* monoclinic Ga<sub>2</sub>PAs [C2], C-for-P substitution (C<sub>P</sub>) (site 3 of 3), sublattice concentration 1/9: DFT (LDA) (remark: doubtful: it includes the strain energy of another functional's geometry) substitution energy E<sub>sub</sub> 2.68 eV
* orthorhombic Sc<sub>3</sub>InN<sub>4</sub> [Cmmm], Hg-for-In substitution (Hg<sub>In</sub>), sublattice concentration 1/4: MACE-MPA-0 (machine-learned potential) substitution energy E<sub>sub</sub> 2.45 eV
* GaAl2PAs2 [Cm], Te substituting for P, 1 in 6: DFT (LDA) (remark: doubtful: it includes the strain energy of another functional's geometry) substitution energy E<sub>sub</sub> 1.36 eV
* rhombohedral Al<sub>3</sub>NO<sub>3</sub> [R-3m], C-for-N substitution (C<sub>N</sub>), sublattice concentration 1/4: MACE-MPA-0+D3(BJ) (machine-learned potential) substitution energy E<sub>sub</sub> 4.01 eV
* trigonal AgInI<sub>4</sub> [P-3m1], S-for-I substitution (S<sub>I</sub>) (site 3 of 4), sublattice concentration 1/24: DFT (LDA) (remark: doubtful: it includes the strain energy of another functional's geometry) substitution energy E<sub>sub</sub> 0.38 eV
* Al6PAs5 [Pm], Zn substituting for Al (site 5 of 6), 1 in 12: DFT-PBEsol substitution energy E<sub>sub</sub> 1.28 eV
* monoclinic Mg<sub>2</sub>Zn<sub>2</sub>SeTe<sub>3</sub> [Pm], P-for-Te substitution (P<sub>Te</sub>) (site 3 of 3), (001) biaxial strain ε = +2% ({0001} in hexagonal indices), substitution fraction 1/12: DFT-PBEsol substitution energy E<sub>sub</sub> 1.66 eV
* rhombohedral ScAlN<sub>2</sub> [R-3m], Ga-for-Al substitution (Ga<sub>Al</sub>), sublattice concentration 1/7: PET-OMAD-S (machine-learned potential) substitution energy E<sub>sub</sub> 2.28 eV
* HfPt2SeTe5 [P3m1], Bi substituting for Te (site 4 of 5), 1 in 20: optB88-vdW (remark: doubtful: it includes the strain energy of another functional's geometry) substitution energy E<sub>sub</sub> 0.07 eV
* NaTlIn2C2 [P-6m2], Pb substituting for Tl, 1 in 4: DFT-PBEsol substitution energy E<sub>sub</sub> 0.29 eV
* elpasolite (K<sub>2</sub>NaAlF<sub>6</sub>), Ca-for-Na substitution (Ca<sub>Na</sub>), sublattice concentration 1/4: DFT-r2SCAN (remark: doubtful) substitution energy E<sub>sub</sub> 1.97 eV
* CoNiSi4 [R-3m], Ge substituting for Si (10-fold site), 1 in 16: DFT (LDA) (remark: doubtful: it includes the strain energy of another functional's geometry) substitution energy E<sub>sub</sub> 0.78 eV
* rhombohedral Al<sub>2</sub>PAs [R3m], Se-for-P substitution (Se<sub>P</sub>), sublattice concentration 1/7: DFT-PBE substitution energy E<sub>sub</sub> 0.72 eV
* tetragonal ThCr<sub>2</sub>Si<sub>2</sub> [I4/mmm], Hf-for-Th substitution (Hf<sub>Th</sub>), sublattice concentration 1/5: DFT-PBEsol substitution energy E<sub>sub</sub> 0.80 eV
* tetragonal Mg<sub>2</sub>SO [P4/mmm], F-for-S substitution (F<sub>S</sub>), +0.5% (001) epitaxial strain, dopant fraction 1/8: DFT-PBEsol (remark: doubtful) substitution energy E<sub>sub</sub> -1.00 eV
* rhombohedral Al<sub>4</sub>P<sub>2</sub>AsSb [R3m], Se-for-Sb substitution (Se<sub>Sb</sub>), sublattice concentration 1/4: DFT-PBEsol (remark: doubtful: it includes the strain energy of another functional's geometry) substitution energy E<sub>sub</sub> -0.88 eV
* hcp Cd [P63/mmc], Pb substituting for Cd, under +2% of biaxial strain in the (0001) plane, 1 in 36: DFT-PBE substitution energy E<sub>sub</sub> 0.03 eV
* trigonal Hg<sub>3</sub>Zn<sub>3</sub>S<sub>5</sub>Se [P3m1], Ga-for-Zn substitution (Ga<sub>Zn</sub>) (site 3 of 3), sublattice concentration 1/9: DFT (LDA) (remark: doubtful: it includes the strain energy of another functional's geometry) substitution energy E<sub>sub</sub> 0.85 eV
* orthorhombic LaTaO<sub>4</sub>, N-for-O substitution (N<sub>O</sub>) (site 3 of 4), sublattice concentration 1/16: DFT-PBEsol (remark: doubtful: it includes the strain energy of another functional's geometry) substitution energy E<sub>sub</sub> 5.61 eV
* In2AlAsSb2 [P3m1], Mg substituting for In (next to 1 As and 3 Sb), under +2% of biaxial strain in the (0001) plane (on the ordered crystal's own axes), 1 in 8: DFT-r2SCAN (remark: doubtful: it includes the strain energy of another functional's geometry) substitution energy E<sub>sub</sub> 0.20 eV
* CdZnSe2 [P3m1], Te substituting for Se (next to 3 Cd and 1 Zn), 1 in 18: DFT-PBE substitution energy E<sub>sub</sub> 0.64 eV
* orthorhombic Hf<sub>3</sub>ZrO<sub>8</sub> [Amm2], Y-for-Hf substitution (Y<sub>Hf</sub>) (site 1 of 2), sublattice concentration 1/6: DFT-PBE substitution energy E<sub>sub</sub> 2.10 eV
* orthorhombic SbSI [Pnma], Se-for-S substitution (Se<sub>S</sub>), sublattice concentration 1/8: PBE+D3(BJ) substitution energy E<sub>sub</sub> 0.22 eV
* trigonal TaWS<sub>4</sub> [P-3m1], Nb-for-Ta substitution (Nb<sub>Ta</sub>), sublattice concentration 1/6: DFT-PBE (remark: doubtful: it includes the strain energy of another functional's geometry) substitution energy E<sub>sub</sub> 0.09 eV
* rhombohedral InScGa<sub>2</sub>O<sub>6</sub> [R3], Ge-for-Sc substitution (Ge<sub>Sc</sub>), sublattice concentration 1/4: MACE-MPA-0 (machine-learned potential) substitution energy E<sub>sub</sub> 5.03 eV
* Cu4InAu3Sn4 [P4mm], Pd substituting for Au (site 3 of 3), 1 in 6: PET-OMat-S (machine-learned potential) substitution energy E<sub>sub</sub> -0.25 eV
* SnGeC2 [P3m1], Ga substituting for Ge (site 2 of 2), 1 in 8: DFT-PBE substitution energy E<sub>sub</sub> 0.68 eV
* B2 SrCd, Ba-for-Sr substitution (Ba<sub>Sr</sub>), sublattice concentration 1/16: PET-MAD-S 1.6 (machine-learned potential) substitution energy E<sub>sub</sub> 0.03 eV
* CsCl-type NiAl, Ge-for-Al substitution (Ge<sub>Al</sub>), sublattice concentration 1/16: DFT-PBE (remark: doubtful: it includes the strain energy of another functional's geometry) substitution energy E<sub>sub</sub> 1.20 eV
* 4H-SiC, Al-for-Si substitution (Al<sub>Si</sub>) (site 2 of 2), sublattice concentration 1/16: PET-MAD-S 1.6 (machine-learned potential) substitution energy E<sub>sub</sub> 1.18 eV
* 2H-WSSe, Br-for-Se substitution (Br<sub>Se</sub>), sublattice concentration 1/8: DFT-PBEsol (remark: doubtful: it includes the strain energy of another functional's geometry) substitution energy E<sub>sub</sub> 1.32 eV
* LiZnSb [Pmmn], Cd substituting for Li, under +0.5% of biaxial strain in the (100) plane, 1 in 8: DFT-PBE substitution energy E<sub>sub</sub> 1.52 eV